First-principles data

formula & space group & functional & remark & highest-frequency Γ mode without LO–TO splitting [cm⁻¹] \\
\hline
BIr$_4$Ni$_2$Ti$_2$ & I4/mmm, #139 & MACE-MPA-0 (machine-learned potential) & without LO-TO splitting & 711 \\
AgFe$_8$ & I4/mmm, #139 & MACE-MPA-0 (machine-learned potential) & without LO-TO splitting & 248 \\